gas-phase formation of Nb(CH₃O)₂Cl₃ and HCl from Nb(CH₃O)Cl₄ and CH₃OH by protonolysis
functional: transition-state theory with Eckart tunneling on ωB97M-V//ωB97X-D3(BJ)
remark: this method missed its lab check on rates; overstated, as the saddle lies below the reactants
log₁₀ of the second-order rate constant (cm³ molecule⁻¹ s⁻¹) in the infinite-pressure limit at 100 °C: -13.8
log₁₀ of the second-order rate constant (cm³ molecule⁻¹ s⁻¹) in the infinite-pressure limit at 200 °C: -14.0
log₁₀ of the second-order rate constant (cm³ molecule⁻¹ s⁻¹) in the infinite-pressure limit at 300 °C: -14.0
log₁₀ of the second-order rate constant (cm³ molecule⁻¹ s⁻¹) in the infinite-pressure limit at 400 °C: -14.1

thermal ALD of Mo₂N on Mo/N-terminated β-Mo₂N(001) from Mo(C₆H₆)₂, then N₂H₄, doses: 10 Pa for 2 s then 100 Pa for 10 s, with 5 s purges
functional: a mean-field microkinetic model on RPBE//rev-vdW-DF2 (worse than guessing on published processes)
remark: this model missed its lab check; the model lacks some of a nitride's states, so a lack of growth may be false; the model has no sink for the precursor's carbon, so any that stays limits growth; saturation is unsure, as dense layers rebuild the surface; no growth of Mo2N; that may be false, as this functional puts deposition too far uphill
net number of Mo atoms deposited per unit area per cycle at 400 °C: 0.00 atoms/nm²
net number of N atoms deposited per unit area per cycle at 400 °C: 0.00 atoms/nm²

gaseous SiH2(NH2), name: amidodihydridosilicon
functional: binary-encounter-Bethe (BEB) theory on Hartree-Fock orbitals with an ωB97M-V threshold
remark: this method missed its lab check
maximum total electron-impact ionization cross section: 6.83 Å²

unsupported (110) slab of rutile GeO₂ (space group P42/mnm) containing 4 cation layers, peroxo groups on both faces, from 1 extra O on each per 36 Å², 2×1 cell
functional: r²SCAN+rVV10
remark: not checked against measurements
average bond length of 2-fold coordinated surface O: 1.79 Å
average Bader charge on surface O atoms bonded to 2 cations: -1.19 e
average bond length of 3-fold coordinated surface O: 1.92 Å
average Bader charge on surface O atoms bonded to 3 cations: -1.26 e
mean bond length of peroxide O bound to 1 cation (at the surface): 1.94 Å
mean Bader charge of peroxide O bound to 1 cation (at the surface): -0.52 e